First-principles data

1. amorphous InGaZnO4 (cooled at 3 K/ps), 24 In atoms, defect-free, quenched sample 3: r2SCAN (remark: such values missed their lab check, which had only other elements; a learned potential made the glass) ¹¹⁵In C_Q magnitude averaged over all sites 203 MHz, mean absolute ¹¹⁵In quadrupolar coupling constant C_Q over the 9 sites coordinated by 5 O atoms 204 MHz, mean absolute ¹¹⁵In quadrupolar coupling constant C_Q over the 14 sites coordinated by 6 O atoms 195 MHz